trigonal BaSrCu$_{2}$Si$_{2}$ (space group #164), (11$\bar{2}$0) slab, 4.1-Å-thick slab; DFT-PBEsol; average DOS within approximately ±0.2 eV of the Fermi level: 1.022 states/eV per atom